First-principles data

Formula, Space group, System, Functional, Remark, Result
Ti6PtGa, Pm-3, -, r²SCAN, the magnetic order is undecided, magnetization M 0.09 μ_B/atom
MnCo8, I4/mmm, (211) surface, r²SCAN, -, WF 4.44 eV